Compound & Space group & Case & Method & Remark & Result \\
\hline
rhombohedral BaTiF$_6$ (11$\bar{2}$0) & R$\bar{3}$m & 7.4 Å slab & r²SCAN+D3(BJ)+SOC & doubtful: it includes the strain energy of another functional's geometry & surface energy 0.34 J/m² \\
rhombohedral HfGe$_4$SiN$_8$ & R3m & $\mathrm{C_{N}}$ defect (next to 1 Si), substitution level 1/32 & r²SCAN & - & net spin moment of the cell 1 μB; largest spin moment on one atom 0.466 μB \\
monoclinic PbMn$_2$Br$_6$ & C2/m & freestanding sheet, 1-layer-thick film & r²SCAN+rVV10 & - & ionization energy 6.70 eV \\
monoclinic Mg$_2$MnCl$_6$ & C2/m & freestanding sheet, 1-layer-thick film & HSE06 & - & electron effective mass 1.24 electron masses \\
hexagonal BaAg$_2$Sn$_3$ & P6/mmm & neutral $\mathrm{V_{Ba}}$ defect, 36-atom simulation cell & vdW-DF3-opt1 & - & density of states within about 0.4 eV of the Fermi level 0.378 states/eV per atom \\
trigonal Hf$_3$Zr$_3$VBi$_2$ & P31m & neutral $\mathrm{v_{Zr}}$ defect, 27-atom supercell, referenced to the pure elements & r²SCAN & - & formation energy 2.19 eV \\
monoclinic Hf$_8$Ni$_4$As$_3$P & Cm & - & optB88-vdW & - & calculated band gap 0.00 eV \\
orthorhombic MgPd$_2$As (001) & Cmcm & 10.8 Å slab & r²SCAN & - & density of states within about 0.2 eV of the Fermi level 0.474 states/eV per atom \\
PdNi7 & Fm-3m & - & r²SCAN & - & density of states within about 0.4 eV of the Fermi level 1.135 states/eV per atom; spin polarisation near the Fermi level -74.34 %; largest spin moment on one atom 0.856 μB \\
orthorhombic La$_5$Ni$_2$Al & Fmmm & $\mathrm{Cu_{Ni}}$ defect, substitution level 1/8 & HSE06 & - & density of states within about 0.4 eV of the Fermi level 0.828 states/eV per atom \\
B$_{2}$CNi$_{2}$Tb & I4/mmm & (100)-oriented surface, 7.0 Å thick film & HSE06 & doubtful: it includes the strain energy of another functional's geometry & surface energy 2.27 J/m² \\
In2TeSe & P63mc & - & rev-vdW-DF2 & - & formation energy -0.37 eV per atom \\